DFT results

Q: What does BEEF-vdW give for the neutral calcium self-interstitial in trigonal Mg2CaPAs (No. 156) (30-atom cell) (remark: doubtful: the moment doesn't fit the electron count, so bands are partly filled on this k-mesh)?
A: The total spin moment ms of the cell is 0.667 Bohr magnetons and the maximum atom-resolved spin moment is 0.041 Bohr magnetons.